Simulation summary

Sc4RuRh2Sn (R-3m) by DFT-r2SCAN → density of electronic states g(E) within roughly 0.4 eV on either side of the Fermi level 0.458 states/eV per atom
SnSi2Se6 (C2/c) by PET-MAD-S 1.6+D3(BJ) (machine-learned potential) → heat of formation -0.44 eV per atom